Formula  System  Method  Remark  Result
amorphous In-Ga-Zn oxide (In:Ga:Zn = 2:1:3)  O atom (neighbours Ga at 1.91 Å (which has 4 O), Zn at 2.02 Å (4 O), Zn at 2.07 Å (4 O), In at 2.21 Å (6 O)), defect-free, quenched sample 3, 1 eV broadening, energy scale calibrated to ZnO's measured peak  r2SCAN with half a core hole  not checked against measurements; a learned potential made the glass  peak cross-section of the O K-edge absorption (1st of 3 peaks) 1.13 Mb; peak cross-section of the O K-edge absorption (2nd of 3 peaks) 1.22 Mb; peak cross-section of the O K-edge absorption (3rd of 3 peaks) 1.12 Mb
B1 lead(II) sulfide  B dopant on a Pb site  DD-RSH-CAM + a hydrogenic model with r2SCAN's band mass  spin-orbit coupling matters here, and is left out; this method missed its lab check  transition level above valence band (+1/0) 0.59 eV; transition level below conduction band (+1/0) 0.00 eV
pristine (111) facet of Rh  ordered monolayer of the alcohol C12H26O (R-OH → RO* + ½ H2, R = dodecyl), 4.02 molecules/nm², 1 per cell  rev-vdW-DF2  -  number of gauche bonds in the tails 0 per cell; mean number of bonds to the surface 2 per molecule; mean bond length from the molecule's O to the surface's Rh 2.12 Å
amorphous In-Ga-Zn-O (In:Ga:Zn = 5:1:3)  Zn atom (bonded to 4 O at 1.84 to 2.05 Å), pristine, quenched model 6  r²SCAN  such values missed their lab check; a learned potential made the glass  quadrupole coupling C_Q of ⁶⁷Zn -26.2 MHz; field-gradient asymmetry η 0.89